We ran LDA on a thin (100)-oriented layer of Ag3 Mg1 (≈8 Å thick, Mg → Zn substitution at the outermost Mg sites) and found that its work function φ is 4.67 eV.
We ran PBEsol on ordered Sc0.75In0.25N(010) [No. 12] (4.8 Å slab) and found that its work function φ is 3.81 eV.